First-principles data

compound; case; theory; remark; result
wurtzite GaN with 8.33% B on the cation sublattice; (0001) film, ε_xx = ε_yy = +3%, single SQS cell (Ga44B4N48); PBEsol; not checked against measurements; electromechanical coupling kt² 3.1 %
gaseous CrO2F2; -; PBE0-D3(BJ); -; "Cr-O distance (centre to ligand) 1.535 Å; Cr-F distance (centre to ligand) 1.698 Å; intrinsic atomic orbital charge on the central Cr 1.63 e; Bader charge on the central Cr 2.29 e"